Computed values

DFT-r2SCAN gives N_O in a-InGaZnO4 (defect charge 0, three N–In bonds of 2.09, 2.10 and 2.15 Å) (remark: a learned potential made the glass) a Bader charge of that N of -1.11 e.
r2SCAN+rVV10 predicts that a C atom (bonded to 2 O and C, and to Si of the surface) of intact adsorbed EtCOOH on NiSi(010) (clean surface, Pnma indexing, b = shortest axis) (surface coverage 0.89 nm⁻²) (remark: the thin slab distorts; the surface is metastable, as it has a lower form; at best metastable, as a reacted form is lower; a bond of the surface opens) has a shortest bond length C-O of 1.39 Å, a longest bond length C-O of 1.48 Å, a bond length C-C of 1.52 Å, a bond length C-Si (to the surface) of 2.01 Å and a height above the adsorbate-free surface's top heavy atom of 1.7 Å.
LAK predicts that HfBi2 (Pnnm) (relaxed using the r2SCAN functional, c the shortest axis and b the longest) (remark: without dispersion, so weakly bound layers or chains may lie too far apart) has a mean Fermi velocity of 4.00 ×10⁵ m/s.
HSE06-D3(BJ)//r2SCAN+rVV10 predicts that MoCl5 adsorbed on a full inhibitor layer of butyltrihydroxysilane (bound by Si(nBu)(OH)3 + H* → SiC4H11O2* + H2O; 2.8 per nm²), less one molecule per cell, on a-SiO2 with a surface OH coverage of 4.1 per nm² (in-plane cell area 1.45 nm²) (remark: not checked against measurements; one patch of a glass that a learned potential made; the slab has a lower form) has a molecular adsorption energy (negative if bound) of -1.45 eV.
r2SCAN+rVV10 gives a regular Al-O bond near the interface of Al2O3 on GaN(0001) (1.6 Å into the amorphous Al2O3 from interface 1, the Ga face, (0001), of GaN against Al2O3, total charge 0, reaction: among the atoms of Al-O + H2, a step that breaks Ga-O, O-Al and H-H and forms Ga-H and O-H) (remark: one path at one site in one model; not checked against measurements) an energy of the initial state relative to the neutral site alone and H2 in the gas of 0.74 eV and an energy of the final state relative to the neutral site alone and H2 in the gas of 1.25 eV.
ωB97M-V//ωB97X-D3(BJ) gives the reaction Sb(SH)2(g) → Sb(SH)(g) + SH(g) (remark: not checked against measurements) a bond dissociation energy at 0 K of 2.45 eV.
harmonic transition-state theory on r2SCAN+rVV10//rev-vdW-DF2 gives the reaction WO(C2H5)Cl3* → WO(C2H4)Cl3* + H* on W(110) (remark: the same calculation in rev-vdW-DF2 missed its lab check on barriers) a log10 of the forward rate constant in s⁻¹ (200 °C) of 4.5, a log10 of the forward rate constant in s⁻¹ (300 °C) of 5.7 and a log10 of the forward rate constant in s⁻¹ (400 °C) of 6.5.
DFT-PBEsol predicts that Ni6 cluster adsorbed on clean GaN(10-10) (minimum-energy configuration found, non-reacted with the surface) (remark: the same calculation in r2SCAN+rVV10 missed its lab check; the program warned about an electronic state; the flat form isn't level) has a binding energy per atom against isolated adatoms (positive if bound) of 0.99 eV, an energy to detach one atom as an isolated adatom of 1.45 eV, an energy per atom relative to the bulk metal of 1.20 eV, a binding energy per atom against free atoms (positive if bound) of 4.26 eV, an energy to split into adsorbed clusters of 4 and 2 atoms of 1.54 eV and an energy to split into adsorbed clusters of 3 and 3 atoms of 1.47 eV.
DFT (LDA) gives rutile-phase TiO2 ((001) layer at 25% of the full epitaxial strain imposed by RuO2, P42/mnm symmetry, ideal rutile setting with a ≤ b, single-domain response at constant strain and 0 K) (remark: the same calculation in r2SCAN+rVV10 missed its lab check; undoped rutile TiO2 comes out much too soft) a permittivity between fields of ±1 MV/cm (normal to the film) of 241, a polarization induced by 1 MV/cm (normal to the film) of 21.26 μC/cm² and an energy density stored at 1 MV/cm (normal to the film) of 9.83 J/cm³.
DFT-r2SCAN gives an O atom (bonded to 3 In and 1 Zn; 3.69 Å from the defect) at an O vacancy (charge 0; the missing O was bonded to 4 In; nearest metals In at 1.7 Å, In at 1.9 Å, In at 2.4 Å, In at 2.7 Å and In at 3.5 Å) in amorphous indium gallium zinc oxide with an atomic ratio of In:Ga:Zn = 4:1:1 (remark: such values missed their lab check; a learned potential made the glass) a quadrupole coupling C_Q of ¹⁷O of -3.68 MHz and a field-gradient asymmetry η of 0.34.
B2GP-PLYP-D3(BJ)//ωB97X-D3(BJ) predicts that the gas-phase ion-pair formation e⁻ + SnCl3(OSiMe3) → SnCl2(OSiMe3)⁺ (rearranged) + Cl⁻ + e⁻ (remark: not checked against measurements) has a thermochemical threshold energy at 0 K of 6.76 eV.
r2SCAN+rVV10 predicts that one He atom on free-standing monolayer 1H-MoS2 with one Mo vacancy (at the transition state for passing through) has a computed gap between the filled and empty levels at Γ (in a periodic sheet of 80 atoms) of 0.64 eV.
DFT-HSE06 predicts that Ge_i in Si-I (charge +1, spin 1/2, about C3v symmetry, nucleus: Si with 4 Si at 2.38 to 2.40 Å and 1 Ge at 2.71 Å, 2.71 Å from the atom with the most spin) (remark: this charge is never the stable one; probably depends on the cell's size; the isotropic part lacks core polarization) has an isotropic ²⁹Si hyperfine coupling a of -126 MHz and an axial ²⁹Si hyperfine coupling b (A∥ = a + 2b) of 1.05 MHz.
rev-vdW-DF2 predicts that CH2CHOH/Co(0001) has a shortest bond from adsorbate C to surface Co of 1.97 Å, a longest C-H bond length within the adsorbate of 1.14 Å, a C-C bond length within the adsorbate of 1.45 Å, a C-O bond length within the adsorbate of 1.43 Å and a O-H bond length within the adsorbate of 0.98 Å.
ωB97M-V/SMD//B3LYP-D4 gives the first transition state (TS1) for breaking the Si-N bond of the Si3N4 model cluster SiF3-N(SiH3)2 with HF2⁻(aq) (3 further explicit waters, etchant at 1 mol/L, associative path; at this point: Si-F forms and H transfer) a Si-N Wiberg bond order (bond to the leaving group) of 0.81, an intrinsic atomic orbital charge on the central Si of 2.03 e, an intrinsic atomic orbital charge on the leaving N of -1.35 e and a Si-F Wiberg bond order (forming bond) of 0.14.
HSE06 (relaxed in HSE06) gives an O vacancy holding two H in amorphous In2O3 (mean across sites) (remark: a learned potential made the glass; not checked against measurements; in r2SCAN it would probably ionise first at some sites) a lowest single-hop barrier (charge 0, H moves among the metals) of 0.69 eV.